tantalum occupying one molybdenum site in a single layer of 2H-MoS2 in vacuum with both in-plane lattice constants expanded by 2%; r²SCAN+rVV10 with spin–orbit coupling (remark: such values missed their lab check); transition level above valence band (+1/0): -0.27 eV; transition level below conduction band (+1/0): 1.56 eV; transition level relative to the vacuum level (+1/0): -6.28 eV; transition level above valence band (0/-1): 0.49 eV; transition level below conduction band (0/-1): 0.80 eV; transition level relative to the vacuum level (0/-1): -5.53 eV
a 3-atom Au cluster on Ru(0001), with a quarter layer of O in hcp hollows (2×2), unreacted with the surface; RPBE (remark: the same calculation in r2SCAN+rVV10 missed its lab check); energy of the heaped or upright form less the flat-lying form: 0.14 eV
an isolated pair of neutral P and La atoms, lowest electronic state found, positive if the La end is positive; scalar-relativistic r²SCAN; dipole moment (0.25 Å apart): 0.53 D; dipole moment (0.3 Å apart): -5.32 D; dipole moment (0.35 Å apart): -5.22 D; dipole moment (0.4 Å apart): -5.09 D; dipole moment (0.45 Å apart): -4.88 D; dipole moment (0.5 Å apart): -1.71 D
SiH2Cl2 adsorbed on bare β-Si3N4(0001), coverage 0.67 per nm², reacted: split into SiH2Cl (on N and Si) and Cl (on Si), 1 Si-Cl bond opened; r²SCAN+rVV10 (remark: not checked against measurements; the surface is metastable, as it has a lower form; other products may be lower); reactive adsorption energy from the gas (negative if exothermic): -4.00 eV
methylated amorphous SiO2 (a model of SiOCH), with 2.8 Si-CH3 and 1.4 OH per nm², reaction C6H15Si* + H2 → C6H16Si + H* at a full inhibitor layer of butyl(dimethylamino)dimethylsilane (bound by SiMe2(nBu)(NMe2) + H* → SiC6H15* + C2H7N; 0.7 per nm²), 1.45 nm² cell; ωB97M-V//r²SCAN+rVV10 (remark: r2SCAN+rVV10 missed its lab check on layers' densities and losses; one patch of a glass that a learned potential made; the slab may have a lower form); activation barrier (from the adsorbed state): 2.71 eV; transition-state energy (relative to the separated reactants): 2.67 eV; reaction energy (from the separated reactants to the adsorbed products): 1.08 eV; reaction energy (from the separated reactants to the separated products): 1.73 eV; desorption energy of the gaseous product: 0.65 eV
arsenic–palladium neutral-atom pair in isolation, lowest-energy state found, separate α and β spatial orbitals; scalar-relativistic r²SCAN (remark: spin-contaminated, so the true ground state's may differ); net number of unpaired spins (0.3 Å apart): 1
Cl atom elimination from CF2Cl upon gas-phase electron capture to leave the CF2⁻ anion; ωB97M-V//ωB97X-D3(BJ) (remark: not checked against measurements); thermochemical threshold energy at 0 K: 1.86 eV
the reaction AlH(N(CH3)3)* → AlH* + N(CH3)3* on Al-terminated θ-CuAl2(001); RPBE//rev-vdW-DF2 (remark: this method puts whole depositions too far uphill); reaction energy (each species adsorbed separately): 0.17 eV